DFT results

formula & case & method & remark & scatter (1σ) of the centroid of the O K-edge absorption (over 32 sites) [eV] & centroid of the O K-edge absorption (over 528 to 548 eV, with 1 eV broadening, calibrated to ZnO's measured peak, mean over the 4 sites where it's bonded to 2 Ga and 1 Zn) [eV] & centroid of the O K-edge absorption (over 528 to 548 eV, with 1 eV broadening, calibrated to ZnO's measured peak, mean over the 3 sites where it's bonded to 1 Ga and 3 Zn) [eV] & centroid of the O K-edge absorption (over 528 to 548 eV, with 1 eV broadening, calibrated to ZnO's measured peak, mean over the 3 sites where it's bonded to 1 In, 1 Ga and 1 Zn) [eV] & centroid of the O K-edge absorption (over 528 to 548 eV, with 1 eV broadening, calibrated to ZnO's measured peak, mean over the 7 sites where it's bonded to 1 In, 1 Ga and 2 Zn) [eV] & centroid of the O K-edge absorption (over 528 to 548 eV, with 1 eV broadening, calibrated to ZnO's measured peak, mean over the 3 sites where it's bonded to 1 In and 3 Zn) [eV] \\
\hline
amorphous indium gallium zinc oxide with an atomic ratio of In:Ga:Zn = 1:1:2 & O atom (of those within 4 Å) whose 1s level changes most at an O vacancy (charge 0) & LAK with a full core hole on r2SCAN geometries & such values missed their lab check; a learned potential made the glass; some sites may ionize in a larger cell; some sites aren't minima in HSE06; some sites include a lasting rearrangement of the glass & 0.24 & 538.69 & 538.52 & 538.54 & 538.41 & 538.63 \\